First-principles data

Within PBEsol+DMFT, Al3Ti (P63/mmc, #194) is found to have a largest persistent d-electron local moment in the paramagnet of 0.180 μB, a largest unscreened (instantaneous) d-shell local moment of 1.675 μB and a QP mass enhancement of 1.142.
Within PBEsol+DMFT, PdNiCo4Fe6 (C2/m, #12) is found to have a largest persistent d-electron local moment in the paramagnet of 2.365 μB and a largest unscreened (instantaneous) d-shell local moment of 2.649 μB.